Simulation summary

Compound; Space group; Method; Result
γ-AlBaF5; -; r2SCAN + SOC; "valence spin splitting 0.00 meV; conduction spin splitting 0.00 meV"
AgY3SiSe7; No. 173; r2SCAN + SOC; "valence spin splitting 160 meV; conduction spin splitting 0.00 meV"
AlAcNa2H8; No. 10; r2SCAN + SOC; "valence spin splitting 0.00 meV; valence spin splitting coefficient α 0.00 eV Å; conduction spin splitting 0.00 meV; conduction spin splitting coefficient α 0.00 eV Å"
cubic double perovskite Sr2CdWO6; Fm-3m; r2SCAN + SOC; "valence spin splitting 0.00 meV; valence spin splitting coefficient α 0.00 eV Å; conduction spin splitting 0.00 meV; conduction spin splitting coefficient α 0.00 eV Å"